Ca₄AsPO (I4mm); r²SCAN (remark: signs depend on the cell's orientation); electro-optic coefficient r13 1.39 pm/V; electro-optic coefficient r51 0.20 pm/V; electro-optic coefficient r33 -0.08 pm/V
Bi₂Sr₂O₂Se₃ (C2/m), T = 300 K; r²SCAN; median heat-carrier speed in the least thermally conductive direction 1.1 km/s; median relaxation time of heat-carrying phonons along the lowest-κ direction 10 ps
HfAg₃F₇ (Cm), holes in the valence band; HSE06 + SOC (remark: The holes are so heavy that they may hop rather than move in bands, which the calculation assumes); thermoelectric power at 600 K and a carrier density of 1e+18 cm⁻³ 854 uV/K; thermoelectric power at 600 K and a carrier density of 1e+19 cm⁻³ 656 uV/K; thermoelectric power at 600 K and a carrier density of 1e+20 cm⁻³ 458 uV/K; thermoelectric power at 600 K and a carrier density of 1e+21 cm⁻³ 258 uV/K
LaAsP₄ (P2₁/m), T = 300 K; r²SCAN; lattice thermal conductivity (kL) 4.2 W/m-K; kL (no isotope scattering) 4.2 W/m-K; lattice thermal conductivity of a polycrystal with 100 nm grains 2.6 W/m-K; lattice heat diffusivity 2.7 mm²/s; constant-volume heat capacity 1.57 MJ/(m³ K); heat-capacity-weighted anharmonic phonon linewidth as a percentage of frequency 1.1
AlIrHfMg (F4̄3m); r²SCAN; Mg-projected mean phonon frequency 290 cm^-1; Hf-projected mean phonon frequency 141 cm^-1; Ir-projected mean phonon frequency 115 cm^-1; Al-projected mean phonon frequency 274 cm^-1
ordered inverse spinel dizinc titanate; r²SCAN; u_rms of Zn along c at 298 K 0.082 Å; rms vibrational amplitude of zinc in a direction perpendicular to c at 298 K 0.082 Å; u_rms of Ti along c at 298 K 0.077 Å; rms vibrational amplitude of titanium in a direction perpendicular to c at 298 K 0.076 Å; u_rms of O along c at 298 K 0.076 Å; rms vibrational amplitude of oxygen in a direction perpendicular to c at 298 K 0.076 Å
SnGe₂O₄ (P4₂/mbc); r²SCAN; per-axis rms displacement of Sn atoms from equilibrium at 298 K 0.075 Å; per-axis rms displacement of Ge atoms from equilibrium at 298 K 0.090 Å; per-axis rms displacement of O atoms from equilibrium at 298 K 0.095 Å
VCu₃Te₂S₂ (Cmm2), holes in the valence band; r2SCAN + SOC (remark: The undoped crystal's own electrons and holes change the coefficient by 10 μV/K or more up to 10¹⁸ per cm³ at 600 K and up to 10¹⁹ at 900 K, and the second set's often at heavier doping and lower temperature too. Those values hang on the gap, and on giving electrons and holes the same relaxation time. r2SCAN usually makes a gap too narrow); thermoelectric power at room temperature and a carrier density of 1e+18 cm⁻³ 406 uV/K; thermoelectric power at room temperature and a carrier density of 1e+19 cm⁻³ 216 uV/K; thermoelectric power at room temperature and a carrier density of 1e+20 cm⁻³ 82 uV/K; thermoelectric power at room temperature and a carrier density of 1e+21 cm⁻³ 44 uV/K
HfZrSeS5 (Pm); r2SCAN and r2SCAN+rVV10 (remark: signs depend on the cell's orientation); electro-optic coefficient r11 7.09 pm/V; electro-optic coefficient r33 1.35 pm/V; electro-optic coefficient r21 0.66 pm/V; electro-optic coefficient r62 0.64 pm/V; electro-optic coefficient r51 -0.57 pm/V; electro-optic coefficient r13 -0.55 pm/V
CaZrAs₂O₈ (I4̄m2); r²SCAN; hole Fröhlich parameter αh 4.85; E_bind of the hole polaron 357 meV; m* (hole polaron) 13 m0; average LO phonon energy 68 meV
AlPt₂Zr₂Sb (I4̄2d), T = 300 K; r²SCAN; third-order force as a percentage of the second-order force for classical thermal displacements 13; four-phonon percentage of the total scattering rate of heat-carrying phonons 3; percentage of κ_lat carried by phonon coherences 3
CoLa₃O₆ (Cmc2₁); r2SCAN+U and HSE06 (remark: signs depend on the cell's orientation); piezoelectric stress constant (e15) 0.10 C/m²; piezoelectric stress constant (e24) -0.12 C/m²; piezoelectric stress constant (e31) -0.33 C/m²; piezoelectric stress constant (e32) -0.49 C/m²; piezoelectric stress constant (e33) -0.33 C/m²
Ni₄Zr₃Sb₂As₂ (I4̄2m), holes in the valence band; r2SCAN + SOC (remark: The undoped crystal's own electrons and holes change the coefficient by 10 μV/K or more up to 10¹⁸ per cm³ at 600 K and up to 10²⁰ at 900 K, and the second set's often at heavier doping and lower temperature too. Those values, of which some even have their sign reversed, hang on the gap, and on giving electrons and holes the same relaxation time. r2SCAN usually makes a gap too narrow. HSE06 gives these bands a gap of 0.75 eV); thermoelectric power at 600 K and a carrier density of 1e+18 cm⁻³ 434 uV/K; thermoelectric power at 600 K and a carrier density of 1e+19 cm⁻³ 496 uV/K; thermoelectric power at 600 K and a carrier density of 1e+20 cm⁻³ 305 uV/K; thermoelectric power at 600 K and a carrier density of 1e+21 cm⁻³ 128 uV/K
Al₂CaTe₄ (P4/nbm), holes in the valence band; HSE06 + SOC; thermoelectric power at 900 K and a carrier density of 1e+18 cm⁻³ 666 uV/K; thermoelectric power at 900 K and a carrier density of 1e+19 cm⁻³ 468 uV/K; thermoelectric power at 900 K and a carrier density of 1e+20 cm⁻³ 273 uV/K; thermoelectric power at 900 K and a carrier density of 1e+21 cm⁻³ 107 uV/K
Rb₆IBr₅ (C2/m); r2SCAN+rVV10; per-axis rms displacement of Rb atoms from equilibrium at 0 K 0.057 Å; per-axis rms displacement of I atoms from equilibrium at 0 K 0.052 Å; per-axis rms displacement of Br atoms from equilibrium at 0 K 0.059 Å
AlIn₃As₄ (P4̄3m), holes in the valence band; HSE06 + SOC; maximum power factor per unit relaxation time (PF/τ) at room temperature 8.0 ×10¹⁰ W/(m K² s); maximum power factor per unit relaxation time (PF/τ) at 600 K 30 ×10¹⁰ W/(m K² s); maximum power factor per unit relaxation time (PF/τ) at 900 K 61 ×10¹⁰ W/(m K² s)